anti-K2NiF4-type Ca4Sb2O
functional: r²SCAN+rVV10
electron Fröhlich coupling constant α: 1.01
large electron polaron binding energy: 28.6 meV
Fröhlich polaron mass for electrons: 0.295 m_e
Fröhlich hole–LO-phonon coupling constant α: 1.16
large hole polaron binding energy: 33.4 meV
effective mass of the large hole polaron: 0.481 m_e